DFT results

compound, case, functional, remark, adsorption energy before reaction (negative if bound) [eV], reaction energy (from the separated reactants to the product) [eV]
Si(100)-(2×1) surface with every surface dimer terminated by one H per atom, "etch step (*Si)2(*SiH)GeF + HF(g) → (*Si)2GeF2 + *SiH2 (HF breaking the Ge-Si dimer bond; Ge in place of the reacting Si atom), surface area of 1.18 nm² per cell", ωB97M-V//r²SCAN+rVV10 with a CCSD(T) cluster correction, not checked against measurements, -0.42, -0.64